Calculated properties

formula & space group & case & theory & remark & result \\
\hline
Al7P6Sb & Cm, no. 8 & under 1 GPa & DFT-PBEsol & doubtful & m_e* 0.32 m0 \\
YRu & P63/mmc & - & PET-OMat-S (machine-learned potential) & - & bulk elastic modulus 94 GPa \\
CoRh6Ag & P4/mmm, no. 123 & - & DFT-PBEsol & not the ground state & net spin moment 0.00 μB per atom \\
Zr5NbSi4 & P4/m & - & PET-OMAD-S (machine-learned potential) & - & elastic constant C44 90.48 GPa; isotropic Poisson ratio (VRH) 0.252; isotropic aggregate V_P 6.112 km/s; transverse acoustic velocity v_T in polycrystalline form 3.517 km/s; Debye temperature derived from elastic moduli 445.6 K \\
Pb4Bi4Se5Te5 & Pm, no. 6 & - & GFN1-xTB (tight binding) & - & bulk elastic modulus 56 GPa \\
L12 Fe3Ga & - & uniaxially strained by -2.25% along [111] & r2SCAN+rVV10 & - & net spin moment 1.80 μB per atom \\
NiGaF5 & Immm, no. 71 & in the ZnGaF5 lattice & PBEsol+DMFT & - & theoretical bandgap 7.36 eV \\
TaSnS2Se2 & P-3m1, no. 164 & - & hybrid DFT (HSE06) & - & theoretical bandgap 0.00 eV \\
C16H4Cl4Bi4 & P-1, no. 2 & - & DFT (LDA) & - & density of electronic states g(E) within roughly 0.4 eV on either side of the Fermi level 0.073 states/eV per atom \\
Hg3SnPb2As3Sb3 & Cm, no. 8 & - & DFT (r2SCAN) & - & mean atomic volume 32.7 A^3/atom \\
CuCdZn2O4 & P3m1 & - & DFT (r2SCAN) & - & mean atomic volume 12.8 A^3/atom \\
Ba2LuRuO6 & Fm-3m, no. 225 & input cell with Fm-3m symmetry & hybrid DFT (HSE06) & - & enthalpy of formation -2.60 eV atom⁻¹ \\